Computed values

| Formula | Symmetry | Theory | Volume-normalised absorption cross-section of a small spherical particle in water over 400–700 nm [μm²/μm³] | Volume-normalised absorption cross-section of a small spherical particle in water over 700–1350 nm [μm²/μm³] |
|---|---|---|---|---|
| La2Ir12P7 | P-6 | DFT-r2SCAN | 11 | 4.3 |